{"compound": "amorphous MoO3 surface bearing 4.1 OH groups per square nanometer, a model of the native oxide on Mo metal", "system": "reaction O-[C4H12NSi]* + HfCl4 → O-HfCl3* + [C4H12NSi]Cl at a full inhibitor layer of bis(dimethylamino)dimethylsilane (bound by SiMe2(NMe2)2 + H* → SiC4H12N* + C2H7N; 2.0 per nm²), 1.46 nm² surface unit cell, gas-phase pressure of 10 Pa", "method": "transition-state theory on rev-vdW-DF2//r2SCAN+rVV10", "remark": "not checked against measurements; an unconfirmed saddle; one patch of a glass that a learned potential made; with estimated vibrations", "log k (base 10, k in s⁻¹) for the surface reaction from the adsorbed state at 250 °C": 2.7}
{"compound": "clean a-Al2O3 surface", "system": "reaction Ru(dmbd)(CO)3 → RuC9H10O3* (in which its C bonds to the surface's O; Ru(dmbd)(CO)3 = tricarbonyl(2,3-dimethylbutadiene)ruthenium), 1.11 nm² surface unit cell, gas-phase pressure of 10 Pa", "method": "transition-state theory on optB88-vdW//r2SCAN+rVV10", "remark": "r2SCAN+rVV10 missed its lab check on sticking probabilities; one patch of a glass that a learned potential made", "E_a(from adsorbed state, 250 °C) in the Arrhenius rate law [eV]": 0.56, "log k (base 10, k in s⁻¹) for the surface reaction from the adsorbed state at 250 °C": 7.6, "log10 of the rate constant of the reverse reaction in s⁻¹ at 250 °C": 9.5, "log10 of the forward rate per site in s⁻¹ at 250 °C, ignoring the reverse reaction": 3.8}
{"compound": "Cu2O(100) surface with 5.6 bridging OH per nm² (a model of copper's native oxide), on which O-H* + MoF6 has given O-MoF5* + HF, carrying that product", "system": "H2 adsorbed, 1.43 nm² surface unit cell", "method": "transition-state theory on r2SCAN+rVV10", "remark": "not checked against measurements; the precursor's own reaction is doubtful", "log10 A (s⁻¹), molecular desorption, 250 °C": 12.6, "log10 of the rate coefficient for molecular desorption in s⁻¹ at 150 °C": 12.9, "log10 of the rate coefficient for molecular desorption in s⁻¹ at 250 °C": 12.8, "log10 of the rate coefficient for molecular desorption in s⁻¹ at 350 °C": 12.8, "log10 of the rate coefficient for molecular desorption in s⁻¹ at 450 °C": 12.7}
{"compound": "TiN(111) + 1 ML O (next-layer N sites) + 1/3 ML H (on O)", "system": "reaction CoCp(CO)2 → Co(C5H5)(CO)* + CO (CoCp(CO)2 = dicarbonyl(cyclopentadienyl)cobalt), 0.93 nm² surface unit cell", "method": "r2SCAN+rVV10", "remark": "a structure isn't fully relaxed", "d_TS(Co–O) of the bond formed in the reaction [Å]": 2.09, "d_TS(Co–C) of the bond cleaved in the reaction [Å]": 2.41, "lower bound on the imaginary frequency of the transition state [cm-1]": 106}